Crystal; Case; Theory; Remark; Result
sinoite (disilicon dinitride oxide); migration of the F interstitial, path: the lowest for long-range travel along one line, charge -1; HSE06 hybrid DFT; not checked against measurements; "migration barrier 0.97 eV; migration volume (positive if pressure raises the barrier) 1.6 Å³; slope of the migration barrier with tensile biaxial strain in the (001) plane -39 meV/%; slope of the migration barrier with tensile strain under uniaxial stress along [100] -67 meV/%"
an isolated pair of neutral Ti and Cs atoms; lowest electronic state found, relative to the separate atoms; scalar-relativistic ωB97M-V; not checked against measurements; "interaction energy (0.7 Å apart) 646.2 eV; interaction energy (0.8 Å apart) 412.2 eV; interaction energy (0.9 Å apart) 275.0 eV; interaction energy (1 Å apart) 185.2 eV; interaction energy (1.1 Å apart) 123.7 eV; interaction energy (1.2 Å apart) 84.26 eV"
the reaction Cu(hfac)2* → Cu(hfac)* + hfac* on Al-terminated θ-CuAl2(001) precovered with 0.5 hfac per nm²; 1.83 nm² cell, hfac: hexafluoroacetylacetonate; rev-vdW-DF2; "this method missed its lab check on clean surfaces' barriers; the surface itself rearranges; no saddle was found on the path; the top lies below the separated reactants or products"; "energy of the proposed path's top relative to the gas-phase reactant -5.84 eV; energy of the proposed path's top less that on the clean surface, both relative to the gas -0.04 eV"
amorphous oxide of In and Ga in the atomic ratio 3:1; "O atom (bonded to 2 In and 1 Ga; 2.41 Å from the defect) at interstitial H (charge -1; as a hydroxyl; nearest metals In at 2.6 Å, In at 2.7 Å, In at 2.8 Å, In at 2.9 Å and In at 3.1 Å)"; r2SCAN meta-GGA; "such values missed their lab check; a learned potential made the glass; it may ionize in a larger cell; metals trap two of the electrons, and in HSE06 such forms are almost never as stable as charge +1"; "quadrupole coupling C_Q of ¹⁷O 5.13 MHz; field-gradient asymmetry η 0.53"